DFT results

- a-GeSe2, reaction Se-Se + HCl → Se-Cl + H-Se of one molecule with one Se-Se bond, at one typical 2.35 Å bond, attacked Se bonded to 1 Se and 1 Ge, leaving Se bonded to 1 Se and 1 Ge at 99° to the bond: rev-vdW-DF2 on r2SCAN+rVV10 geometries (remark: barely checked against measurements; a learned potential made the glass; other bonds change too; probably about 0.2 eV too low, to judge by coupled cluster on molecules) saddle-point energy (isolated molecule + pristine glass taken as zero) 1.08 eV, barrier to reaction from the molecule's energetically most favourable state beside the bond 1.55 eV